First-principles data

| Compound | System | Theory | Remark | Result |
|---|---|---|---|---|
| amorphous InGaZnO4 with a low mass density of 5.53 g cm⁻³ | In atom (bonded to 5 O; 3.81 Å from the defect) at interstitial H (charge -1; as H on metal; nearest metals In at 1.9 Å, In at 2.0 Å, In at 3.6 Å, In at 3.7 Å and In at 3.7 Å) | HSE06 on r2SCAN geometries | such values missed their lab check, which had only other elements; a learned potential made the glass; usually not the lowest form at this charge | ¹¹⁵In quadrupole coupling C_Q (eQV_zz/h) 158 MHz |
| amorphous In-Ga-Zn oxide (In:Ga:Zn = 4:1:1) | In atom (bonded to 6 O at 2.07 to 2.55 Å), defect-free, quenched sample 4 | r2SCAN with semicore states | such values missed their lab check, which had only other elements; a learned potential made the glass | ¹¹⁵In quadrupole coupling C_Q (eQV_zz/h) -197 MHz |
| amorphous In-Ga-Zn oxide (In:Ga:Zn = 5:1:3) | In atom (bonded to 6 O at 2.12 to 2.34 Å), defect-free, quenched sample 1 | HSE06 on r2SCAN geometries | such values missed their lab check, which had only other elements; a learned potential made the glass | ¹¹⁵In quadrupole coupling C_Q (eQV_zz/h) -113 MHz |
| amorphous oxide with a metal composition of In:Ga:Zn = 2:1:2 | In atom (bonded to 5 O at 2.03 to 2.19 Å), undefected host, quenched structure no. 1 | LAK on r2SCAN geometries | such values missed their lab check, which had only other elements; a learned potential made the glass | ¹¹⁵In quadrupole coupling C_Q (eQV_zz/h) 141 MHz |
| amorphous In-Ga-Zn oxide (In:Ga:Zn = 5:1:6) | In atom (bonded to 6 O; 3.81 Å from the defect) at an O vacancy (charge 0; the missing O was bonded to 4 In; nearest metals In at 1.5 Å, In at 2.1 Å, In at 2.2 Å, In at 2.6 Å and Zn at 3.7 Å) | LAK on r2SCAN geometries | such values missed their lab check, which had only other elements; a learned potential made the glass | ¹¹⁵In quadrupole coupling C_Q (eQV_zz/h) 280 MHz |
| amorphous In-Ga-Zn oxide (In:Ga:Zn = 3:1:1) | In atom (bonded to 6 O at 2.12 to 2.28 Å), defect-free, quenched sample 4 | r2SCAN | such values missed their lab check, which had only other elements; a learned potential made the glass | ¹¹⁵In quadrupole coupling C_Q (eQV_zz/h) 153 MHz; quadrupolar asymmetry parameter ηQ 0.69 |
| amorphous In-Ga mixed oxide with a molar In-to-Ga ratio of 3:1 | In atom (bonded to 4 O at 2.01 to 2.18 Å), undefected host, quenched structure no. 2 | r2SCAN | such values missed their lab check, which had only other elements; a learned potential made the glass | ¹¹⁵In quadrupole coupling C_Q (eQV_zz/h) -324 MHz; quadrupolar asymmetry parameter ηQ 0.30 |
| amorphous oxide with a metal composition of In:Ga:Zn = 10:1:1 | In atom (bonded to 5 O; 3.99 Å from the defect) at an O vacancy holding two H (charge 0; as two H on metals; the missing O was bonded to 2 In, 1 Ga and 1 Zn; nearest metals Ga at 2.2 Å, Zn at 2.2 Å, In at 2.2 Å, In at 2.3 Å and In at 3.6 Å) | HSE06 on r2SCAN geometries | such values missed their lab check, which had only other elements; a learned potential made the glass | ¹¹⁵In quadrupole coupling C_Q (eQV_zz/h) -351 MHz |